DFT results

According to RPA+rSE@PBEsol//r2SCAN+rVV10, NH3 adsorbed on hydroxylated rutile SnO2(110), with 4.7 terminal OH and 4.7 bridging OH per nm² (coverage 0.78 per nm², intact) (remark: not checked against measurements; depends on the slab's thickness; at best metastable, as a reacted form is lower in r2SCAN+rVV10) has an adsorbate binding energy E_b (more negative = stronger binding) of -0.57 eV.

According to HISS, an O vacancy in amorphous In2O3 (180-atom sample no. 6, Fermi level at the conduction band minimum, against ½O2) (remark: a learned potential made the glass; not checked against measurements; corrected for the glass's own relaxation) has an E_form,min + E_mig (long-range), charge +2 of 3.48 eV.

According to r2SCAN on r2SCAN+rVV10 geometries, the reaction Si-O + HF → Si-F + H-O of one molecule with one Si-O bond in organosilicate glass (SiCOH) with one methyl group to each Si (modelled as Si22C22O33H66) (at one 1.64 Å bond picked for a low transition state, with the attacked Si bonded to 2 O and 2 C, and the leaving O to 2 Si at an angle of 137° to the bond) (remark: the same calculation in r2SCAN+rVV10 missed its lab check on reaction energies; the glass is a bond-switching model) has a reaction energy relative to the gas-phase molecule and the pristine glass (negative = exothermic) of -0.17 eV.

According to DFT-r2SCAN, a single O adatom per surface supercell on the Si-terminated (001) face of MnP-structured NiSi (as-cut d_12 = 0.59 Å, second layer (Ni), 103 Å² surface cell) (remark: not checked against measurements; the bare face reconstructs in this cell; includes a change of the whole surface's reconstruction) has a k∥-conserving fraction of electron reflection of 0.43 and a fraction of electrons reflected into a different band of 0.46.

At the r2SCAN+rVV10 level, the reaction O-[C3H9Si]* + Mo(NtBu)2(NMe2)2 → O-Mo(NtBu)2(NMe2)* + [C3H9Si]NMe2 (Mo(NtBu)2(NMe2)2 = bis(tert-butylimido)bis(dimethylamido)molybdenum) at a full inhibitor layer of (dimethylamino)trimethylsilane (bound by SiMe3(NMe2) + H* → SiC3H9* + C2H7N; 2.8 per nm²), less one molecule per cell, on a-SiO₂ with an OH site density of 4.1 sites/nm² (simulation cell cross-section 1.45 nm²) (remark: an unconfirmed saddle; one patch of a glass that a learned potential made; the slab has a lower form) shows a q_B(reacting O, TS) from Bader charge analysis of -1.68 e, a q_B(reacting Si, TS) from Bader charge analysis of 2.97 e, a q_B(reacting Mo, TS) from Bader charge analysis of 2.25 e and a q_B(reacting N, TS) from Bader charge analysis of -1.19 e.

At the RPBE//r2SCAN+rVV10 level, the reaction O-H* + Ta(NMe2)5 → O-Ta(NMe2)4* + HNMe2 (Ta(NMe2)5 = pentakis(dimethylamido)tantalum) on TiN(111), with a full layer of O in the places of the next N, and H on one O in three (0.93 nm² cell) (remark: r2SCAN+rVV10 missed its lab check on barriers; from a constrained structure, not a true saddle) shows an activation energy from the adsorbed state of 2.68 eV and a transition-state energy referenced to the reactants at infinite separation of 3.44 eV.

At the HSE06 on r2SCAN+rVV10 geometries level, sphalerite-type ZnO with In occupying 4.17% of the cation sublattice and compensating vacancies occupying 2.08% of it (unstressed, disorder represented by a single Zn₄₅In₂O₄₈ quasirandom cell) (remark: not checked against measurements) shows an energy relative to the wurtzite phase of 23.4 meV per formula unit.

According to ωB97X-D3(BJ), gaseous TaO(OH)2⁻ (singlet, anion of: dihydroxooxotantalum) has a distance from the Ta centre to the nearest ligand O atom of 1.745 Å, a longest Ta–O distance from the central atom to a ligand of 1.962 Å, a smallest O–Ta–O bond angle of 116 ° and a maximum bond angle θ(O-Ta-O) of 128 °.

At the transition-state theory on r2SCAN+rVV10 level, the reaction Si2H6(g) → Si2H5* + H* (dissociative adsorption) at the two atoms of one dimer (bare Ge and bare Ge) on clean Si(001) 2×1 (periodic surface cell, 2.36 nm²) (remark: this method missed its lab check on barriers) shows a log k (base 10, s⁻¹) referenced to the adsorbed state, T = 800 °C of 9.8 and a log k (base 10, s⁻¹) referenced to the adsorbed state, T = 1000 °C of 10.2.

At the scalar-relativistic ωB97M-V level, the isolated neutral Ne–K diatomic system (head-on impact, CM-frame energies, lowest electronic state obtained) (remark: not checked against measurements) shows a distance of closest approach r_0 at E = 1 eV of 2.025 Å, a distance of closest approach r_0 at E = 3 eV of 1.756 Å, a distance of closest approach r_0 at E = 10 eV of 1.454 Å, a distance of closest approach r_0 at E = 30 eV of 1.149 Å, a distance of closest approach r_0 at E = 100 eV of 0.812 Å and a distance of closest approach r_0 at E = 300 eV of 0.593 Å.

According to ωB97M-V/C-PCM//B3LYP-D4, the aqueous cleavage of the Si-C bond of Si(OH)3-CH2Cl (a cluster model of a low-k film, as made or after a plasma) by OH⁻ (3 further explicit waters, etchant at 1 mol/L, associative path) (remark: this method missed its lab check) has a ΔG of the reactant complex vs. separated reactants (25 °C) of -20.2 kJ mol⁻¹, a G(TS1) − G(separated reactants) for Si–O bond formation with H transfer at 25 °C of 36.8 kJ mol⁻¹, a Gibbs free energy change for forming the intermediate adduct from the separated reactants at 25 °C of 5.3 kJ mol⁻¹, a free energy of the second transition state (Si–C bond breaking and hydrogen transfer) relative to the isolated reactants at 25 °C of 66.3 kJ mol⁻¹ and a G_rel of the product complex (25 °C, reference: infinitely separated reactants) of -110.8 kJ mol⁻¹.

At the PBEsol on rescaled r2SCAN geometries (VASP) level, interstitial H at the extrinsic stacking fault on (111) in Si (Fd-3m) (charge +1) (remark: not checked against measurements) shows a segregation energy at the most favorable site in or next to the fault (negative if bound) of -0.051 eV.